DFT-r2SCAN run on titanium nitride in Fm-3m, cleavage along a (100) plane doped with O at N sites, 2.79 O per nm² or 1 per 4 primitive cells of the plane, neutral cell, cut between atomic planes 2.12 Å apart, with Ti and N outermost on both sides, with O on the relaxed surface after cleaving finished: Bader charge of O = -1.44 e, shortest O-Ti distance = 2.199 Å, height of O above the outermost host atom = -0.04 Å
HISS run on interstitial O in a-InGaZnO4 cooled at a rate of 3 K ps⁻¹, at a site where it rests at charge 0 as a peroxide ion, with O bonded to Ga at 2.01 Å, In at 2.19 Å, In at 2.30 Å, and O bonded to Zn at 1.96 Å, In at 2.42 Å (remark: a learned potential made the glass; not checked against measurements, and a related check on crystals missed; a single hole may be bound too weakly; one site in one model) finished: transition level below conduction band (0/-1) = 0.91 eV, transition level below conduction band (-1/-2) = 1.46 eV, transition level above valence band (0/-1) = 2.65 eV, transition level above valence band (-1/-2) = 2.10 eV
ωB97X-D3(BJ) run on transition state of the gas-phase ligand exchange InCl3 + Si(CH3)3(N(CH3)2) → In(N(CH3)2)Cl2 + SiCl(CH3)3, singlet path finished: In-Cl distance (breaking bond) = 2.50 Å, In-Cl Mayer bond order (breaking bond) = 0.47, Si-N distance (breaking bond) = 2.39 Å, Si-N Mayer bond order (breaking bond) = 0.34, In-N distance (forming bond) = 2.09 Å, In-N Mayer bond order (forming bond) = 0.65
ωB97M-V/C-PCM//B3LYP-D4 run on aqueous-phase oxidation of Zn(OH)(H2O)2-SeH (a model cluster for ZnSe) with H2O2 at the Zn-Se bond, 3 further explicit waters, etchant at 1 mol/L, multistep oxidation (remark: this method missed its lab check; probably too high, as this functional overestimates saddles with a long O-O bond; includes the metal's uptake of water; the metal may hold too few waters) finished: Gibbs energy of the second transition state relative to the separated reactants (Se-O forms, Zn-Se breaks, O-O breaks and H transfer, 25 °C) = 101.9 kJ/mol
RPBE on r2SCAN geometries run on trimolybdenum silicide in Pm-3n, Ni diffusion by exchange with a vacancy, on Mo's site, paired with a vacancy of Mo (remark: not checked against measurements) finished: solute-vacancy binding energy (positive if they attract) = 0.39 eV
r2SCAN molecular dynamics run on fluorinated (-111) surface of monoclinic HfO2 with 18.3 fluorine atoms per square nanometer, one impact of a neutral 25 eV Cl atom, incident along the normal, aimed at a point 0.1 Å from the highest Hf atom, on a line that passes 0.54 Å from F 1.8 Å above the top and 0.10 Å from Hf at the top, slab at 0 K, depths below the host's highest atom, negative above it (remark: one trajectory, not a mean) finished: gain in potential energy (at 35 fs) = 7.82 eV, gain in potential energy (at 48.3 fs) = 6.90 eV, gain in potential energy (at 79.5 fs) = 11.26 eV, gain in potential energy (at 123.1 fs) = 11.54 eV, gain in potential energy (at 149 fs) = 11.68 eV, gain in potential energy (at 221 fs) = 10.44 eV
r2SCAN+rVV10 run on layered hexagonal AlN alloyed with Mg and Ta (25% and 12.5% of the cation sublattice, respectively), flat layers imposed, clamped to the wurtzite phase's (0001) plane at -3% biaxial strain, one quasi-random Al30Mg12Ta6N48 cell finished: effective coordination number of Al = 3.4, mean bond length of Al = 1.792 Å, effective coordination number of Ta = 3.7, mean bond length of Ta = 1.908 Å, effective coordination number of Mg = 3.4, mean bond length of Mg = 1.905 Å
DFT-r2SCAN run on diamond-cubic germanium in Fd-3m, S–O defect pair (S_Ge–O_i), at the measured lattice, charge +1, Cs symmetry, local vibrational mode: the 2nd highest of 3 (remark: the cell may be too small) finished: harmonic wavenumber = 454 cm-1, harmonic wavenumber (64-site cell, one k-point) = 443 cm-1, harmonic wavenumber (¹⁸O in place of ¹⁶O at the defect's O) = 439 cm-1
HISS run on ordered Hf0.5Zr0.5O2 in Pc, N interstitial (N_i), net spin 0 μB at charge +5 and 1 μB at charge +4, in a metastable form at charge +5 (remark: one charge is never the lowest (negative U); an unsure charge correction; a lower structure may be missing; the host itself traps this carrier about as well; this method missed its lab check) finished: transition level above valence band (+5/+4) = 0.59 eV, transition level below conduction band (+5/+4) = 5.91 eV
DFT-r2SCAN run on tungsten mononitride in Pm-3m, C bound to the N vacancy, C next to 4 W finished: Bader charge of C = -1.41 e, Bader volume of C = 11.0 Å³
LAK on r2SCAN geometries run on amorphous In2O3, O atom (bonded to 3 In; to 4 In without the defect; 2.53 Å from the defect) at an O vacancy with one H 2.6 Å away (charge -1; as H on metal; the missing O was bonded to 4 In; the metals nearest to the vacant site are In at 1.8 Å, In at 2.1 Å, In at 2.3 Å, In at 3.0 Å and In at 3.9 Å) (remark: such values missed their lab check; a learned potential made the glass; it may ionize in a larger cell; metals trap two of the electrons, and in HSE06 such forms are almost never as stable as charge +1) finished: quadrupole coupling C_Q of ¹⁷O = -4.48 MHz
binary-encounter-Bethe (BEB) theory on G0W0 levels//ωB97X-D3(BJ) run on gaseous RuMeCl3, name: trichloro(methyl)ruthenium (remark: not checked against measurements; a ground state's spin is unsure) finished: total electron-impact ionization cross section at 70 eV = 19.1 Å², total electron-impact ionization cross section at 100 eV = 18.5 Å², total electron-impact ionization cross section at 200 eV = 14.5 Å², total electron-impact ionization cross section at 500 eV = 8.45 Å², total electron-impact ionization cross section at 1000 eV = 5.10 Å²
r2SCAN+rVV10 with PBEsol's Born charges and ε∞ run on perovskite SrZrO3 with 1 Y for Zr and 1 interstitial H in 8 formula units, lowest arrangement found, stress-free, space group P1, pseudocubic axes a ≤ b ≤ c, single domain at 0 K and fixed strain (remark: this method missed its lab check; the cell is polar, so this may be a frozen ferroelectric's response) finished: lowest principal static permittivity = 28.8, middle principal static permittivity = 33.4, highest principal static permittivity = 38.5
a mean-field microkinetic model on r2SCAN+rVV10//rev-vdW-DF2 (worse than guessing on published processes) run on thermal ALD of Ir on Ir(111) from Ir(cod)Cp, then O2, then CH3OH, doses: 10 Pa for 2 s then 100 Pa for 10 s then 100 Pa for 10 s, with 5 s purges, cod: 1,5-cyclooctadiene (remark: this model missed its lab check; the model has no sink for the precursor's carbon, so any that stays limits growth) finished: lowest temperature of the ALD window (scanned from 50 to 400 °C) = 325 °C
DFT-HSE06 run on α-Al2O3 in R-3c, Cl on O's site next to Ga on Al's site, charge 0, spin 1/2, about C1 symmetry, nucleus: O with 3 Al at 1.81 to 1.90 Å and 1 Ga at 2.03 Å, 2.03 Å from the atom with the most spin (remark: this charge is never the stable one) finished: isotropic ¹⁷O hyperfine coupling a = -152 MHz, axial ¹⁷O hyperfine coupling b (A∥ = a + 2b) = -18.2 MHz, net spin on the atom (in its Voronoi cell) = 0.116 electrons, net s spin on the atom (in its PAW sphere) = 0.016 electrons, net p spin on the atom (in its PAW sphere) = 0.085 electrons
DD-PBE0 on HSE06 geometries run on diamond (carbon), O–S defect pair (O_C–S_C), charge +1, spin 1/2, about Cs symmetry finished: net spin on all the C atoms = 0.89 electrons, net spin on all the O atoms = 0.09 electrons, net spin on all the S atoms = 0.02 electrons